compound  method  result
P6/mmm NbAu2(11-20)/Fm-3m PbS(100) stack  r2SCAN+rVV10  closest atomic contact across the interface 2.39 Å; interface dipole Δ 0.797 eV
I4/mmm WSi2(101)/R-3c Al2O3(0001) stack  r2SCAN+rVV10  closest atomic contact across the interface 1.80 Å; interface dipole Δ 1.26 eV
P63/mmc V2AlC(0001) on Fm-3m KBr(100)  r2SCAN+rVV10  closest atomic contact across the interface 2.64 Å; interface dipole Δ 3.40 eV
P63/mmc Tc(0001)/Immm K2PtS2(001) stack, lattice match 2  r2SCAN+rVV10  closest atomic contact across the interface 3.29 Å; interface dipole Δ 2.66 eV
Fm-3m Ni(110)/F-43m CdS(110) stack  r2SCAN+rVV10  closest atomic contact across the interface 2.23 Å; interface dipole Δ -0.0276 eV
Im-3m Ta(100)/Pbam Pb3O4(100) stack  r2SCAN+rVV10  closest atomic contact across the interface 1.96 Å; interface dipole Δ -1.13 eV
Pm-3m ThTe(110)/P-4m2 CdZnTe2(100) [zincblende (110)] stack  r2SCAN+rVV10  closest atomic contact across the interface 3.17 Å; interface dipole Δ -1.74 eV
P4/mmm FePt(101) on P3221 SiO2(10-10)  r2SCAN+rVV10  closest atomic contact across the interface 1.84 Å
Im-3m Nb(110)/P2/c ScTaO4(010) stack  r2SCAN+rVV10  closest atomic contact across the interface 2.19 Å; interface dipole Δ 0.971 eV
F-43m CdSe(110)/P41212 SiO2(100) stack  r2SCAN+rVV10  closest atomic contact across the interface 2.12 Å
I4/m Nb5Se4(100)/Fm-3m ZrO2(110) stack, lattice match 2  r2SCAN+rVV10  closest atomic contact across the interface 2.19 Å; interface dipole Δ 1.83 eV
Fm-3m LaSe(100) on I-4 ZnIn2Te4(100)  r2SCAN+rVV10  closest atomic contact across the interface 3.22 Å; interface dipole Δ -2.58 eV
I4/mmm ZrAl3(101) on R3m GeTe(11-20)  r2SCAN+rVV10  closest atomic contact across the interface 2.46 Å; interface dipole Δ -0.545 eV
Pnma SrRuO3(010)/Pnma SrHfO3(010) stack  r2SCAN+rVV10  closest atomic contact across the interface 1.95 Å; interface dipole Δ 2.52 eV
P63/mmc Pt2B(0001)/Cmc21 Si2N2O(010) stack  r2SCAN+rVV10  closest atomic contact across the interface 2.08 Å; interface dipole Δ -0.373 eV
P63/mmc Ti2AlN(0001) on P63/mmc WS2(0001)  r2SCAN+rVV10  closest atomic contact across the interface 2.39 Å; interface dipole Δ 0.239 eV